First-principles data

- ScPt5Si (scandium platinum silicide) [P4/mmm, no. 123]: DFT-r2SCAN bulk modulus 223 GPa
- Ba3SrAg8Si4S16 [P-42m]: r²SCAN+rVV10 energy of formation -1.1 eV/atom
- NaBi3O3SICl [P2_1/m, no. 11]: r²SCAN+rVV10 surface energy of the lowest termination of the easiest face 0.21 J/m²
- α-tin selenide: optB86b-vdW energy of formation -0.5 eV/atom; vs measured: formation enthalpy = -88.6 kJ/mol
- Ti2CdSb3 [P-4m2]: DFT-r2SCAN largest atomic moment 0.44 μB, magnetisation 0.00 T, size of the spin polarisation at Fermi level 0.00 %, lead of parallel spins over the best other order -5.2 meV per magnetic atom
- K2Ir5In2Sn8 [P-3m1]: r²SCAN+rVV10 density 8.32 g/cm³, energy above competing phases 77 meV/atom, cohesive energy 4.55 eV/atom, states at Fermi level 0.53 per eV per atom
- MgSO4 (magnesium sulfate) [I-4, no. 82], (112) surface plane: DFT-r2SCAN surface energy 0.5 J/m2
- hcp magnesium [P6_3/mmc, no. 194], isolated As solute atom: DFT-r2SCAN heat of solution of As on Mg's site -0.38 eV, heat of solution of As on Mg's site at saturation 1.60 eV, change of volume by one atom of As on Mg's site -8.8 Å³
- SrSnF6 [R-3]: DFT-r2SCAN density 5.05 g/cm³, energy above competing phases 14 meV/atom, cohesive energy 4.61 eV/atom
- Cs2Na3Sc15In12Te32 [R-3m, no. 166]: r²SCAN+rVV10 net moment 0.0 μB/atom
- Hf12C8As3 [P6_3/mcm, no. 193]: DFT-r2SCAN density 12.07 g/cm³, energy above competing phases 32 meV/atom, cohesive energy 7.45 eV/atom, states at Fermi level 0.27 per eV per atom
- Ca6Mg20In3H (calcium magnesium indium hydride) [R-3m, no. 166], no spin: DFT-r2SCAN computed band gap 0.0 eV